Calculated properties

Compound  System  Method  Remark  ¹⁷O quadrupole coupling C_Q (eQV_zz/h) [MHz]
amorphous In-Ga-Zn oxide (In:Ga:Zn = 3:2:1)  O atom (bonded to 1 In and 2 Ga; 3.83 Å from the defect) (the lower in coupling of 2 such) at an O vacancy holding one H (charge +1; as H on metal; the missing O was bonded to 1 In, 1 Ga and 1 Zn; nearest metals Ga at 1.8 Å, In at 2.1 Å, Zn at 2.3 Å, Ga at 3.1 Å and In at 3.7 Å)  LAK on r2SCAN geometries  such values missed their lab check; a learned potential made the glass  4.62